Formula, Symmetry, Functional, Formation energy per atom [eV atom⁻¹], experiment
Ca3YNi6, Amm2, r²SCAN, -0.13, -
NaBaRhSi, P4/nmm, r2SCAN+rVV10, -0.65, -
NaCaLaCl6, P3, r²SCAN, -2.60, -
2H-WSe2, P63/mmc, r2SCAN+rVV10, -0.61, "formation enthalpy = -185.5 kJ/mol (powder, 298.15 K, fluorine combustion calorimetry)"
TlAlO2, C2221, HSE, -2.05, -
HfTe3O8, Ia-3, PBE0, -1.65, -
FeGa2, Fddd, r²SCAN, -0.01, -
ScMg2, P4/nmm, r²SCAN, -0.03, -